crystal; space group; case; theory; remark; result
Au3Cd5 intermetallic; I4/mcm; relaxed using the r2SCAN functional; r2SCAN with spin–orbit coupling + Boltzmann transport with a constant relaxation time; the same calculation in r2SCAN missed its lab check on Hall coefficients for a constant mean free path; "ordinary low-field Hall coefficient R_H for B ∥ a at 295 K (negative for electrons) -4.41 ×10⁻¹⁰ m³/C; weak-field ordinary Hall constant at 295 K for a c-axis field (positive if hole-like) -7.96 ×10⁻¹⁰ m³/C; direction-averaged initial slope dρ_H/dB of the ordinary Hall resistivity at 295 K (negative if electron-like) -5.59 ×10⁻¹⁰ m³/C"
NaCl-type LaBi; -; -; RPBE + Boltzmann transport with electron-phonon scattering; "the same calculation in r2SCAN missed its lab check on Hall coefficients for a constant mean free path; without dispersion, so weakly bound layers or chains may lie too far apart; the functionals disagree on the Hall coefficient's sign"; "ordinary R_H (295 K, B → 0) -31.6 ×10⁻¹⁰ m³/C; lattice-scattering-limited Hall mobility at 295 K 42 cm² V⁻¹ s⁻¹"
CaZnPb intermetallic; P63/mmc; relaxed using the r2SCAN functional; LAK + Boltzmann transport with a constant relaxation time; "the same calculation in r2SCAN missed its lab check on Hall coefficients for a constant mean free path; the mean Hall coefficient's sign depends on the scattering that is assumed; so anisotropic that a polycrystal's value can lie far from the mean"; "ordinary low-field Hall coefficient R_H for B ∥ a at 295 K (negative for electrons) 47.8 ×10⁻¹⁰ m³/C; weak-field ordinary Hall constant at 295 K for a c-axis field (positive if hole-like) 140 ×10⁻¹⁰ m³/C; direction-averaged initial slope dρ_H/dB of the ordinary Hall resistivity at 295 K (negative if electron-like) 78.6 ×10⁻¹⁰ m³/C"
rocksalt NbC; Fm-3m; relaxed using the r2SCAN functional; LAK + Boltzmann transport with a constant relaxation time; the same calculation in r2SCAN missed its lab check on Hall coefficients for a constant mean free path; ordinary R_H (295 K, B → 0) -0.962 ×10⁻¹⁰ m³/C
YPd5Al2; I4/mmm; r2SCAN structure; PBEsol + Boltzmann transport with a constant mean free path; "the same calculation in r2SCAN missed its lab check; the mean Hall coefficient's sign depends on the scattering that is assumed; so anisotropic that a polycrystal's value can lie far from the mean"; "ordinary low-field Hall coefficient R_H for B ∥ a at 295 K (negative for electrons) 0.104 ×10⁻¹⁰ m³/C; weak-field ordinary Hall constant at 295 K for a c-axis field (positive if hole-like) 2.16 ×10⁻¹⁰ m³/C; direction-averaged initial slope dρ_H/dB of the ordinary Hall resistivity at 295 K (negative if electron-like) 0.791 ×10⁻¹⁰ m³/C"
Ta3Ge; I-4; r2SCAN structure; r2SCAN + Boltzmann transport with a constant mean free path; this method missed its lab check; "ordinary low-field Hall coefficient R_H for B ∥ a at 295 K (negative for electrons) 12.1 ×10⁻¹⁰ m³/C; weak-field ordinary Hall constant at 295 K for a c-axis field (positive if hole-like) 2.09 ×10⁻¹⁰ m³/C; direction-averaged initial slope dρ_H/dB of the ordinary Hall resistivity at 295 K (negative if electron-like) 8.73 ×10⁻¹⁰ m³/C"
Lu4PdGa12 intermetallic; Im-3m; relaxed using the r2SCAN functional; PBEsol + Boltzmann transport with a constant relaxation time; the same calculation in r2SCAN missed its lab check on Hall coefficients for a constant mean free path; ordinary R_H (295 K, B → 0) 2.45 ×10⁻¹⁰ m³/C
TaPt2 intermetallic; Cmcm; r²SCAN geometry, cell setting with c < b < a; PBEsol + Boltzmann transport with a constant relaxation time; the same calculation in r2SCAN missed its lab check on Hall coefficients for a constant mean free path; "ordinary low-field Hall coefficient R_H for B ∥ a at 295 K (negative for electrons) 2.99 ×10⁻¹⁰ m³/C; 295 K ordinary Hall coeff. (low field, B along b, − for electrons, + for holes) 1.61 ×10⁻¹⁰ m³/C; weak-field ordinary Hall constant at 295 K for a c-axis field (positive if hole-like) 2.99 ×10⁻¹⁰ m³/C; direction-averaged initial slope dρ_H/dB of the ordinary Hall resistivity at 295 K (negative if electron-like) 2.53 ×10⁻¹⁰ m³/C"
beta-LiPb; Pm-3m; r2SCAN structure; HSE06 + Boltzmann transport with a constant mean free path; "the same calculation in r2SCAN missed its lab check; the lattice has imaginary phonons at 295 K in one or more functionals"; ordinary R_H (295 K, B → 0) -0.104 ×10⁻¹⁰ m³/C
thallium molybdenum telluride (TlMo3Te3); P63/m; relaxed using the r2SCAN functional; PBEsol + Boltzmann transport with a constant mean free path; "the same calculation in r2SCAN missed its lab check; without dispersion, so weakly bound layers or chains may lie too far apart; its Fermi surface is small, so slight doping could change this greatly; a component's sign depends on the scattering that is assumed; so anisotropic that a polycrystal's value can lie far from the mean; numerically unsure, as it hardly conducts in one direction"; "ordinary low-field Hall coefficient R_H for B ∥ a at 295 K (negative for electrons) 1.17 ×10⁻¹⁰ m³/C; weak-field ordinary Hall constant at 295 K for a c-axis field (positive if hole-like) -806 ×10⁻¹⁰ m³/C; direction-averaged initial slope dρ_H/dB of the ordinary Hall resistivity at 295 K (negative if electron-like) -268 ×10⁻¹⁰ m³/C"
K3Au5In intermetallic; Imma; structure optimized with r2SCAN, axes chosen so that b > c > a; r2SCAN + Boltzmann transport with a constant mean free path; this method missed its lab check; "ordinary low-field Hall coefficient R_H for B ∥ a at 295 K (negative for electrons) -16.8 ×10⁻¹⁰ m³/C; 295 K ordinary Hall coeff. (low field, B along b, − for electrons, + for holes) -16.3 ×10⁻¹⁰ m³/C; weak-field ordinary Hall constant at 295 K for a c-axis field (positive if hole-like) -3.82 ×10⁻¹⁰ m³/C; direction-averaged initial slope dρ_H/dB of the ordinary Hall resistivity at 295 K (negative if electron-like) -12.3 ×10⁻¹⁰ m³/C"
antiperovskite Sc3PbB; -; relaxed using the r2SCAN functional; r2SCAN with spin–orbit coupling + Boltzmann transport with a constant relaxation time; "the same calculation in r2SCAN missed its lab check on Hall coefficients for a constant mean free path; the mean Hall coefficient's sign depends on the scattering that is assumed"; ordinary R_H (295 K, B → 0) -23.6 ×10⁻¹⁰ m³/C
zirconium silicide (Zr2Si); I4/mcm; relaxed using the r2SCAN functional; LAK + Boltzmann transport with a constant relaxation time; "the same calculation in r2SCAN missed its lab check on Hall coefficients for a constant mean free path; a component's sign depends on the scattering that is assumed; so anisotropic that a polycrystal's value can lie far from the mean"; "ordinary low-field Hall coefficient R_H for B ∥ a at 295 K (negative for electrons) 1.19 ×10⁻¹⁰ m³/C; weak-field ordinary Hall constant at 295 K for a c-axis field (positive if hole-like) 19.4 ×10⁻¹⁰ m³/C; direction-averaged initial slope dρ_H/dB of the ordinary Hall resistivity at 295 K (negative if electron-like) 7.26 ×10⁻¹⁰ m³/C"
L12 ZrRh3; Pm-3m; relaxed using the r2SCAN functional; r2SCAN with spin–orbit coupling + Boltzmann transport with a constant mean free path; the same calculation in r2SCAN missed its lab check; ordinary R_H (295 K, B → 0) 1.21 ×10⁻¹⁰ m³/C
lanthanum aluminum bromide (La4Al5Br2); Cmmm; after r2SCAN structural relaxation, unit cell with c < a < b; HSE06 + Boltzmann transport with a constant relaxation time; "the same calculation in r2SCAN missed its lab check on Hall coefficients for a constant mean free path; so anisotropic that a polycrystal's value can lie far from the mean"; "ordinary low-field Hall coefficient R_H for B ∥ a at 295 K (negative for electrons) -16.0 ×10⁻¹⁰ m³/C; 295 K ordinary Hall coeff. (low field, B along b, − for electrons, + for holes) -11.8 ×10⁻¹⁰ m³/C; weak-field ordinary Hall constant at 295 K for a c-axis field (positive if hole-like) -10.7 ×10⁻¹⁰ m³/C; direction-averaged initial slope dρ_H/dB of the ordinary Hall resistivity at 295 K (negative if electron-like) -12.9 ×10⁻¹⁰ m³/C"
Lu4B3C4; P-1; r2SCAN-relaxed structure, a < b < c; LAK + Boltzmann transport with a constant mean free path; "the same calculation in r2SCAN missed its lab check; the mean Hall coefficient's sign depends on the scattering that is assumed; so anisotropic that a polycrystal's value can lie far from the mean"; direction-averaged initial slope dρ_H/dB of the ordinary Hall resistivity at 295 K (negative if electron-like) -0.097 ×10⁻¹⁰ m³/C